YbCdGe in P-62m was studied in r²SCAN, where its plasma frequency equals 1.02 eV, its rms Fermi velocity equals 2.66 ×10⁵ m/s, its resistivity times mean free path equals 140 ×10⁻¹⁶ Ω m², its lowest plasma frequency equals 0.80 eV, its highest plasma frequency equals 1.36 eV and its resistivity times mean free path along best axis equals 82.7 ×10⁻¹⁶ Ω m².
Within r²SCAN, AuCu2Pd in Fm-3m is found to have an absorption of a small sphere in water (400 to 700 nm) of 23 μm²/μm³ and an absorption of a small sphere in water (700 to 1350 nm) of 4.8 μm²/μm³.